Computed values

[r²SCAN] S-doped SiGe (F-43m, 7.3×10²⁰ cm⁻³, 3.12% of Si sites substituted), ordered alloy host, periodically repeated neutral impurities of -43m point symmetry, r2SCAN lattice of the dopant-free host, spin-orbit coupling not included (remark: not checked against measurements; another form is close in energy, and other methods may prefer it; its carriers are neither clearly free nor bound; the conduction band edge is ill-defined): shift of the lowest split CBM level upon doping = -0.279 eV, unfolding weight of the lowest-energy CBM sublevel = 39 %, doping-induced shift of the second-lowest level of the split conduction band edge = 0.002 eV, spectral weight carried by the second-lowest level arising from the conduction-band-edge splitting = 26 %, change in energy on doping of the third-lowest component of the split conduction band edge = 0.195 eV, spectral weight of the third-lowest CBM-derived level = 33 %
[GGA-PBEsol] Pt in Fm-3m, open step along [11-2] on the (111) surface, unreconstructed, one layer high, from the vicinal (465) surface with terraces 13.8 Å wide, for the Pt atom with 8 neighbours within 3.32 Å: outward displacement from the bulk position normal to the vicinal surface = -0.13 Å, mean bond-length relaxation (d − d_bulk)/d_bulk = -1.2 %, centre of the occupied d band (εd − EF) = -2.71 eV